Calculated properties

Calculations on the Pd₅B₂ (100)/PbF₂ (111) interface with r2SCAN+rVV10 with HSE06 band edges (remark: this method failed a lab check: a barrier's change between two metals on one substrate) yield a hole barrier of 3.46 eV. Calculations on CuZn (110) on top of rutile-structured TiO₂ (101) with r2SCAN+rVV10 (remark: this method failed a lab check: a work of adhesion's change between two substrates) yield a work of separation of 0.94 J/m², a work of adhesion (at most twice the metal's surface energy) of 0.94 J/m² and a contact angle of 115 degrees. Calculations on YB2 on SiGe(110) with r2SCAN with HSE06 band edges (remark: this method failed its lab check) yield an electron barrier of 0.79 eV and a hole barrier of 0.24 eV. Calculations on the cubic C (100)/Ba₂ZrS₄ (001) interface with r2SCAN+rVV10 yield a work of separation of 0.78 J/m², a shortest distance across of 1.85 Å and an interface dipole of 2.34 eV. With r2SCAN+rVV10 with HSE06 band edges, we obtain for P63/mmc InGaO3(0001) on Fm-3m CeO2(111) a valence offset (film less substrate) of -0.41 eV and a conduction offset (film less substrate) of -0.59 eV. Calculations on the Nb₃Pt (110)/rhombohedral Al₂O₃ (011̄2) interface with r2SCAN+rVV10 (remark: this method failed a lab check: work of separation) yield a work of separation of 2.04 J/m². With r2SCAN, we obtain for PdSn on a GaN (0001̄) substrate an interface energy of 1.76 J/m². Calculations on NiAl (110) on top of TaSi₂ (101̄1) with r2SCAN+rVV10 yield a work of separation of 3.00 J/m², a work of adhesion (at most twice the metal's surface energy) of 3.00 J/m², a contact angle of 60 degrees and a spacing of 1.48 Å.